Y2AlGaO6 (space group P21/c) by r²SCAN => hole mass (harmonic mean over directions) 1.232 m_e, highest zone-centre vibration of the computed cell 706.2 cm⁻¹, energy of mixing from YGaO3 and YAlO3 in the Pnma structure 3.808 meV/atom
Sc2TiS4 (space group Cmmm) by HSE06 (remark: without LO-TO splitting) => highest zone-center phonon 378 cm⁻¹
NaYAs2O7 (space group C2) by PBEsol (remark: without LO-TO splitting) => highest zone-center phonon 884 cm⁻¹
Pb3GeO8 (space group R-3) by HSE06 => volume 11.5 Å³ per atom
RhRu (space group Pm-3m), cell parameters taken from RhAl by MS-PBEl => density of states within about 0.2 eV of the Fermi level 2.003 states/eV per atom, mean Fermi velocity 3.155 10⁵ m/s
Nb2CuCS2 (space group P3m1) by PBEsol+DMFT => largest lasting moment of a d shell in the paramagnet 0.090 μB, largest instantaneous moment of a d shell 1.675 μB, mass enhancement of the quasiparticles 1.066
Cu2ZnSiS2Te2 (space group C2), (001) biaxial strain, ε = -0.75% by HSE06 (remark: without LO-TO splitting) => highest zone-center phonon 485 cm⁻¹
Be2CuGaS4 (space group I-42m) by PBEsol => electron effective mass 0.50 electron masses
HfZrNiS4 (space group Cm), (001) biaxial strain, ε = +2% by HISS => computed smallest direct gap 1.301 eV, energy relative to the unstrained cell 7.456 meV/atom, mean in-plane stress, positive in tension 2.986 GPa
Pb2CdSe2Te (space group P3m1) by PBEsol => computed band gap 0.21 eV
Zr2MoPd (space group P4/mmm), cell parameters taken from Ti2MoPd by HSE06 => density of states within about 0.2 eV of the Fermi level 0.403 states/eV per atom, mean Fermi velocity 3.792 10⁵ m/s
Hf2TiRh (space group P4/mmm) by r²SCAN => volume 18.3 Å³ per atom
NiGaAs (space group F-43m) by r²SCAN+rVV10 => formation energy -0.29 eV per atom
K2ThSnS4 (space group P2/m), on the lattice of Tl2ThSnS4 by r²SCAN (remark: without LO-TO splitting) => highest zone-center phonon 289 cm⁻¹
Zn2OS (space group I-42d) by PBEsol => elastic Debye temperature 370.0 K
Sr2Y2AgAuSe2Te4 (space group Amm2) by DD-r²SCANH+SOC => computed smallest direct gap 1.849 eV